DFT results

According to r2SCAN+rVV10 with HSE06 band edges, a film of PbS(111) on rhombohedral Ga<sub>2</sub>O<sub>3</sub>(0001) has a valence band offset ΔE<sub>v</sub> (positive if lower in Ga<sub>2</sub>O<sub>3</sub>) of 2.74 eV.
According to DFT-r2SCAN, ZrNi3 on AlGaAs2(001) has an interface energy of 0.86 J/m2.
According to r2SCAN+rVV10, P-421m BaTe3(001) on Pnma La2TiO5(010) has an interface separation energy of 0.28 J/m2, a shortest distance across the interface of 3.18 Å and a dipole-induced potential shift at the interface of 0.51 eV.
According to HSE06 with r2SCAN's spin-orbit shift, the 2D heterostructure ZrNI/ZrSSe has a theoretical energy gap of ZrSSe of 1.376 eV and a theoretical energy gap of ZrNI of 1.168 eV.
At the r2SCAN+rVV10 level, the NaMgF<sub>3</sub>(010)/SrMoO<sub>4</sub>(001) interface shows an interface separation energy of 1.18 J/m2, a shortest distance across the interface of 2.09 Å and a dipole-induced potential shift at the interface of 0.32 eV.
According to r2SCAN+rVV10, the Co<sub>2</sub>FeAl(100)/OsP<sub>2</sub>(101) interface (remark: this method failed a lab check: work of separation) has an interface separation energy of 4.53 J/m2.
At the r2SCAN+rVV10 level, the MgTe(10-10)/SnS(100) interface shows an interface separation energy of 0.30 J/m2, a shortest distance across the interface of 2.55 Å and a dipole-induced potential shift at the interface of 1.16 eV.
According to DFT-r2SCAN, largely disordered PtSc on amorphous Al2O3 with 2 O/nm² between them (remark: a learned potential made the glass; this method failed its lab check) has an effective gate work function φ<sub>m</sub>,eff of 3.534 eV.
At the r2SCAN+rVV10 level, the VN(100)/As<sub>2</sub>O<sub>5</sub>(100) interface (remark: this method failed a lab check: work of separation) shows an interface separation energy of 2.26 J/m2.
At the DFT-HSE06 level, the Al<sub>0.25</sub>Ga<sub>0.75</sub>As/GaAs(001) heterojunction with an interfacial Cl interstitial (1.56×10¹⁴ per cm²) shows an E(interstitial in GaAs bulk) − E(main interface site) of 0.26 eV, an energy change on moving from the main interface site to an interstitial site in the interface of 0.00 eV and an E(interstitial in Al<sub>0.25</sub>Ga<sub>0.75</sub>As bulk) − E(main interface site) of 0.04 eV.
According to r2SCAN+rVV10, the AlP(100)/PbSb<sub>2</sub>O<sub>6</sub>(10-12) interface has an interface separation energy of 2.65 J/m2, a shortest distance across the interface of 1.72 Å and a dipole-induced potential shift at the interface of -0.63 eV.
According to r2SCAN+rVV10, the TiO<sub>2</sub>(100) (P4<sub>2</sub>/mnm)/RuO<sub>2</sub>(100) interface (remark: this method missed its lab check) has a clamped-ion relative permittivity of the film in the thickness direction of 6.59.
At the r2SCAN with hybrid band edges, after melting in r2SCAN level, an a-Mg<sub>0.6</sub>Hf<sub>0.4</sub>O<sub>1.4</sub>/InP gate stack (remark: this method failed its lab check) shows a conduction band offset (CBO, Mg<sub>0.6</sub>Hf<sub>0.4</sub>O<sub>1.4</sub> relative to InP) of 2.491 eV and a valence band offset (VBO, hole barrier) of 2.392 eV.
According to DFT-r2SCAN, carbon substituted for germanium or silicon at the interface of Si<sub>0.5</sub>Ge<sub>0.5</sub> grown on Si(001) (1.69×10¹⁴ per cm²) (remark: the alloy is an ordered stand-in) has an impurity energy at the interface relative to the Si interior of -0.05 eV, an energy of segregation to the interface from within Si<sub>0.5</sub>Ge<sub>0.5</sub> of -0.21 eV, a solute partitioning energy from silicon into Si<sub>0.5</sub>Ge<sub>0.5</sub> of 0.17 eV and a change in ΔE<sub>v</sub> and ΔE<sub>c</sub> (Si<sub>0.5</sub>Ge<sub>0.5</sub> − Si) of 0.00 eV.
At the r2SCAN+rVV10 level, Ccce AuSn4(010) on P63/mmc Ti2AlC(0001) shows an interface separation energy of 3.40 J/m2, a shortest distance across the interface of 2.80 Å and a work function difference (AuSn<sub>4</sub> minus Ti<sub>2</sub>AlC) of -0.62 eV.
At the r2SCAN+rVV10 level, Fm-3m VN(100) on Fm-3m ThN(100) shows an interface separation energy of 1.92 J/m2, a shortest distance across the interface of 2.51 Å and a work function difference (VN minus ThN) of 1.42 eV.
At the HSE06 + SOC level, an In<sub>0.3125</sub>Al<sub>0.625</sub>Ga<sub>0.0625</sub>P/In<sub>0.5</sub>Ga<sub>0.5</sub>As<sub>0.25</sub>P<sub>0.75</sub> heterostructure on GaAs(110) shows a conduction band offset ΔE<sub>c</sub> (positive if lower in In<sub>0.3125</sub>Al<sub>0.625</sub>Ga<sub>0.0625</sub>P) of -0.036 eV, a valence band offset ΔE<sub>v</sub> (positive if lower in In<sub>0.5</sub>Ga<sub>0.5</sub>As<sub>0.25</sub>P<sub>0.75</sub>) of -0.506 eV, a theoretical energy gap of In<sub>0.3125</sub>Al<sub>0.625</sub>Ga<sub>0.0625</sub>P of 2.190 eV and a theoretical energy gap of In<sub>0.5</sub>Ga<sub>0.5</sub>As<sub>0.25</sub>P<sub>0.75</sub> of 1.648 eV.
According to r2SCAN+rVV10 with HSE06 band edges, ML MoTe<sub>2</sub> supported on graphite (remark: this method failed a lab check: a barrier's change between two contacts, against spectra) has an electron barrier height of 0.882 eV and a hole barrier height of 0.494 eV.
According to r2SCAN+rVV10, the MoO<sub>3</sub>(100)/SrTiO<sub>3</sub>(110) interface has an interface separation energy of 0.33 J/m2, a shortest distance across the interface of 2.71 Å and a dipole-induced potential shift at the interface of 0.21 eV.
According to r2SCAN+rVV10, Pnma SrSnO3(010) on Fm-3m CaS(100) has an interface separation energy of 2.04 J/m2, a shortest distance across the interface of 2.40 Å and a dipole-induced potential shift at the interface of -0.13 eV.
At the DFT-r2SCAN level, amorphous SiO<sub>2</sub>/largely crystalline HfO<sub>2</sub> with a mixed oxide layer of 75% Na and 25% Dy (remark: a learned potential made the glass) shows a ΔV<sub>th</sub> of -1.340 V, a thickness increase of 1.800 Å and a formation energy per cation from the crystalline oxide of -0.958 eV.
At the r2SCAN+rVV10 with HSE06 band edges level, I-42d CuGaTe2(110) on P4/nmm LaOF(100) shows a valence band offset ΔE<sub>v</sub> (positive if lower in LaOF) of 3.40 eV and a conduction band offset ΔE<sub>c</sub> (positive if lower in LaOF) of -1.79 eV.
According to r2SCAN+rVV10, Al(111) on wurtzite-type GaN(11−20) (remark: this method failed its lab check) has a work of interfacial separation per unit area of 1.90 J/m2, a work of adhesion (capped at twice the metal surface energy) of 1.90 J/m2 and an equilibrium contact angle of 32 °.
At the r2SCAN+rVV10 with HSE06 band edges level, SrBi<sub>2</sub>O<sub>4</sub>(100) with an YIr<sub>2</sub>(110) overlayer (remark: this method failed a lab check: a barrier's change between two metals on one substrate) shows an electron barrier height of 0.51 eV and a hole barrier height of 3.03 eV.